First-principles data

[DD-RSH-CAM] thiourea (CH4N2S) (space group Pnma), at 1.5 GPa: calculated energy band gap = 5.92 eV